First-principles data

| Crystal | Space group | Case | Functional | Substitution energy E_sub [eV] |
|---|---|---|---|---|
| orthorhombic CaV3Sb4 | Fmmm, #69 | W substitutional on vanadium (site 1 of 2), on 1 of 12 sublattice sites | PET-OMAD-S (machine-learned potential) | 1.15 |
| tetragonal TaRuCu2 | I4/mmm, #139 | Co substitutional on Ru, on 1 of 9 sublattice sites | DFT-r2SCAN | 0.71 |